Crystal	System	Method	Remark	Result
Ca and Sn co-doped wurtzite AlN (12.5% and 12.5% of cation sites, respectively)	stress-free, one Al36Ca6Sn6N48 SQS, homogeneous ferroelectric reversal along the path through the layered-hexagonal nonpolar reference	HSE06 on r2SCAN+rVV10 geometries	not checked against measurements	switching barrier Eb 242.5 meV per formula unit
polar orthorhombic (Pca21) Hf0.5Zr0.5O2 with Ca on 6.25% of the cation sites and compensating vacancies on 3.12% of the O sites	(111) film at +2% biaxial strain, one quasi-random Hf15Zr15Ca2O62 cell, uniform polarization reversal with oxygen crossing the cation planes, through Pbcm	r²SCAN	not checked against measurements	switching barrier Eb 156.9 meV per formula unit; E_reversed − E_initial (dopants fixed in place) -0.7 meV per formula unit; spontaneous polarization Ps (half the switched charge along c) 68.5 μC/cm²
Sc-substituted polar orthorhombic Hf0.5Zr0.5O2 with Sc on 12.5% of cation sites and 3.12% of the O sites vacant to compensate it	(111) film, -2% biaxial strain, Hf14Zr14Sc4O62 SQS cell, homogeneous polarization switching via the tetragonal phase	r2SCAN+rVV10	not checked against measurements; the polar phase is strongly distorted	switching barrier Eb 20.7 meV per formula unit; E_reversed − E_initial (dopants fixed in place) 11.9 meV per formula unit; spontaneous polarization Ps (half the switched charge along c) 41.2 μC/cm²; Ps (⊥ film plane) 24.5 μC/cm²
ZrO2 (polar orthorhombic, No. 29) doped with Ba and Nb on 3.12% and 6.25% of the cation sites respectively	zero stress, single Zr29Nb2BaO64 SQS cell, homogeneous polarization switching with polar and spacer layers interchanged	LDA	not checked against measurements	switching barrier Eb 33.7 meV per formula unit; E_reversed − E_initial (dopants fixed in place) 0.0 meV per formula unit; spontaneous polarization Ps (half the switched charge along c) 56.6 μC/cm²
Ba-substituted polar orthorhombic Hf0.5Zr0.5O2 with Ba on 3.12% of cation sites and 1.56% of the O sites vacant to compensate it	(001) film, -2% biaxial strain, Zr16Hf15BaO63 SQS cell, homogeneous polarization switching via Pbcm with O crossing the cation planes	PBEsol	not checked against measurements	switching barrier Eb 123.9 meV per formula unit; E_reversed − E_initial (dopants fixed in place) 0.5 meV per formula unit; spontaneous polarization Ps (half the switched charge along c) 62.5 μC/cm²
HfO2 (polar orthorhombic, No. 29) doped with Sr and W on 3.12% and 3.12% of the cation sites respectively	zero external stress, single Hf30SrWO64 SQS cell, concerted ferroelectric switching by O migration across the cation layers via Pbcm	LDA	not checked against measurements	switching barrier Eb 154.9 meV per formula unit; E_reversed − E_initial (dopants fixed in place) 0.5 meV per formula unit; spontaneous polarization Ps (half the switched charge along c) 67.5 μC/cm²
ZrO2 (polar orthorhombic, No. 29) doped with Mg and Ta on 6.25% and 12.5% of the cation sites respectively	zero external stress, single Zr26Ta4Mg2O64 SQS cell, concerted ferroelectric switching by O migration across the cation layers via Pbcm	PBEsol	not checked against measurements	switching barrier Eb 141.6 meV per formula unit; E_reversed − E_initial (dopants fixed in place) 4.1 meV per formula unit; spontaneous polarization Ps (half the switched charge along c) 68.9 μC/cm²
o-Hf0.5Zr0.5O2 (Pca2₁, polar)	(011) epitaxial film, -3% biaxial strain, alloy modeled by one Hf16Zr16O64 SQS, polarization reversal of 32 formula units along the lowest path found without constraints	HSE06 on r2SCAN+rVV10 geometries	not checked against measurements; the path passes a structure below both polar states	switching barrier Eb 10.4 meV per formula unit
wurtzite AlN with Be on 4.17% of the cation sites and Si on 4.17% of the cation sites	stress-free, one quasi-random Al44Be2Si2N48 cell, uniform polarization reversal through the layered hexagonal structure	HSE06 on r2SCAN+rVV10 geometries	not checked against measurements	switching barrier Eb 238.4 meV per formula unit
HfO2 (polar orthorhombic, No. 29) doped with Si and Ce on 3.12% and 3.12% of the cation sites respectively	stress-free, single Hf30SiCeO64 special quasirandom structure, collective polarization reversal through the nonpolar tetragonal intermediate	HSE06 on r2SCAN+rVV10 geometries	not checked against measurements; the tetragonal structure is distorted	switching barrier Eb 32.1 meV per formula unit
wurtzite Zn0.67Mg0.33O with Ca on 4.17% of the cation sites	stress-free, one quasi-random Zn30Mg16Ca2O48 cell, lowest unconstrained path found for polarization reversal in 48 formula units	PBEsol	not checked against measurements; its saddle is one of uniform reversal	switching barrier Eb 52.4 meV per formula unit
Zn and Si co-doped wurtzite AlN (16.7% and 16.7% of cation sites, respectively)	(0001) epitaxial film, -2% biaxial strain, alloy modeled by one Al32Zn8Si8N48 SQS, polarization reversal of 48 formula units along the lowest path found without constraints	r²SCAN	not checked against measurements	switching barrier Eb 92.9 meV per formula unit
Be and Si co-doped wurtzite GaN (4.17% and 4.17% of cation sites, respectively)	zero stress, single Ga44Be2Si2N48 SQS, lowest-energy unconstrained switching path found, 48 f.u. reversed	r²SCAN	not checked against measurements	switching barrier Eb 111.7 meV per formula unit
wurtzite-structure Al0.75Sc0.25N with 6.25% cation-site occupancy by hafnium and 2.08% charge-compensating metal-site vacancies	(0001) epitaxial film, -2% biaxial strain, alloy modeled by one Al32Sc12Hf3N48 SQS, polarization reversal of 48 formula units along the lowest path found without constraints	PBEsol	not checked against measurements	switching barrier Eb 67.5 meV per formula unit
wz-ZnO with a cation-site Mn concentration of 16.7%	stress-free, one Zn40Mn8O48 SQS, homogeneous ferroelectric reversal along the path through the layered-hexagonal nonpolar reference	r²SCAN	not checked against measurements; a structure has almost no gap, so the k-mesh may be too coarse; an electronic state is unsure; sensitive to the k-mesh or electronic state	switching barrier Eb 100.5 meV per formula unit; E_reversed − E_initial (dopants fixed in place) 0.0 meV per formula unit
Be-substituted polar orthorhombic HfO2 with Be on 3.12% of cation sites and 1.56% of the O sites vacant to compensate it	(111) epitaxial film, 0% biaxial strain, alloy modeled by one Hf31BeO63 SQS, polarization reversal of 32 formula units along the lowest path found without constraints	HSE06 on r2SCAN+rVV10 geometries	not checked against measurements	switching barrier Eb 45.1 meV per formula unit
Mg and W co-doped wurtzite AlN (37.5% and 12.5% of cation sites, respectively)	zero stress, single Al24Mg18W6N48 SQS, lowest-energy unconstrained switching path found, 48 f.u. reversed	r²SCAN	not checked against measurements; a structure has almost no gap, so the k-mesh may be too coarse	switching barrier Eb 43.7 meV per formula unit
wurtzite AlN with Mg on 16.7% of the cation sites and Hf on 16.7% of the cation sites	(0001) film at +3% biaxial strain, one quasi-random Al32Mg8Hf8N48 cell, uniform polarization reversal through the layered hexagonal structure	r²SCAN	not checked against measurements	switching barrier Eb 94.0 meV per formula unit; E_reversed − E_initial (dopants fixed in place) -5.7 meV per formula unit; spontaneous polarization Ps (half the switched charge along c) 96.4 μC/cm²
Gd-substituted polar orthorhombic Hf0.75Zr0.25O2 with Gd on 6.25% of cation sites and 1.56% of the O sites vacant to compensate it	zero stress, single Hf23Zr7Gd2O63 SQS, lowest-energy unconstrained switching path found, 32 f.u. reversed	LDA	not checked against measurements	switching barrier Eb 46.4 meV per formula unit
polar orthorhombic (Pca21) ZrO2 with Sc on 12.5% of the cation sites and compensating vacancies on 3.12% of the O sites	(001) film at 0% biaxial strain, one quasi-random Zr28Sc4O62 cell, lowest unconstrained path found for polarization reversal in 32 formula units	HSE06 on r2SCAN+rVV10 geometries	not checked against measurements	switching barrier Eb 12.6 meV per formula unit
polar orthorhombic (Pca21) HfO2 with Er on 6.25% of the cation sites and compensating vacancies on 1.56% of the O sites	(001) film at 0% biaxial strain, one quasi-random Hf30Er2O63 cell, uniform polarization reversal through the tetragonal structure	PBEsol	not checked against measurements; the tetragonal structure is no minimum here, so the path may pass by others	switching barrier Eb 66.0 meV per formula unit; E_reversed − E_initial (dopants fixed in place) 14.4 meV per formula unit; spontaneous polarization Ps (half the switched charge along c) 49.7 μC/cm²
wurtzite AlN with Ga on 12.5% of the cation sites and La on 12.5% of the cation sites	stress-free, one quasi-random Al36Ga6La6N48 cell, lowest unconstrained path found for polarization reversal in 48 formula units	HSE06 on r2SCAN+rVV10 geometries	not checked against measurements	switching barrier Eb 44.5 meV per formula unit
polar orthorhombic (Pca21) Hf0.5Zr0.5O2 with Ce on 6.25% of the cation sites	(001) film, +3% biaxial strain, Hf15Zr15Ce2O64 SQS cell, homogeneous polarization switching via Pbcm with O crossing the cation planes	LDA	not checked against measurements	switching barrier Eb 139.8 meV per formula unit; E_reversed − E_initial (dopants fixed in place) 0.1 meV per formula unit; spontaneous polarization Ps (half the switched charge along c) 71.2 μC/cm²
Mg-substituted polar orthorhombic HfO2 with Mg on 6.25% of cation sites and 3.12% of the O sites vacant to compensate it	(111) film, 0% biaxial strain, Hf30Mg2O62 SQS cell, homogeneous polarization switching via the tetragonal phase	HSE06 on r2SCAN+rVV10 geometries	not checked against measurements; the tetragonal structure is distorted	switching barrier Eb 45.3 meV per formula unit